rhombohedral Hf2ZrS6 in R-3, freestanding sheet, 2-layer stack by DFT-PBE -> ionisation energy 6.3 eV
rhombohedral PbSiCTe in R3m, freestanding sheet, 2-layer stack by RPBE (remark: doubtful) -> ionisation energy 4.2 eV
rhombohedral ordered SnS0.5Se0.5 in R-3m, (11-20) surface, film 8.4 angstroms in thickness by DFT-PBE -> ionisation energy 4.6 eV
molybdenum(IV) selenide, neutral V_{Se} in a sheet, 36 atoms/cell by DFT-PBEsol -> ionisation energy 5.4 eV
rhombohedral PbSnSTe in R3m, (11-20) surface, film 6.5 angstroms in thickness by DFT-PBEsol -> ionisation energy 4.4 eV
monoclinic BiSbTe3 in C2/m, freestanding sheet, 1L by HSE06@PBE -> ionisation energy 5.3 eV
SnGeSeTe in Pm, sheet, 1 layer by r2SCAN+rVV10 (remark: doubtful) -> ionisation energy 4.2 eV
B2NP in R3m, (11-20) surface, 8.7 Å film by DFT-PBE -> ionisation energy 4.9 eV
Si3H, freestanding sheet, outermost H replaced by F by DFT-PBEsol -> ionisation energy 6.5 eV
zinc-blende aluminium phosphide in F-43m, (110) surface, film 11.6 angstroms in thickness by DFT-PBEsol -> ionisation energy 5.7 eV
WSeTe, freestanding sheet by DFT-PBE (remark: doubtful) -> ionisation energy 5.3 eV
rhombohedral Sn2SbCl in R-3m, (11-20) surface, film 9.0 angstroms in thickness by hybrid DFT (HSE06) (remark: doubtful: the step to a band edge, which was taken from another method's bands, may not hold here) -> ionisation energy 4.4 eV
monoclinic Te8Se in C2, (100) surface, film 11.1 angstroms in thickness by DFT (LDA) -> ionisation energy 5.0 eV
monoclinic ordered Ge0.5Si0.5O2 in P2_1, (001) surface, film 21.1 angstroms in thickness by HSE06@PBE -> ionisation energy 9.5 eV
wurtzite zinc(II) sulfide, (11-20) surface, film 3.8 angstroms in thickness by DFT-PBEsol -> ionisation energy 6.3 eV [experiment: ZnS (phase not stated): ionisation energy = 7.5 eV]
6H-cadmium(II) iodide in P-3m1, freestanding sheet, 4-layer stack by vdW-DF -> ionisation energy 6.6 eV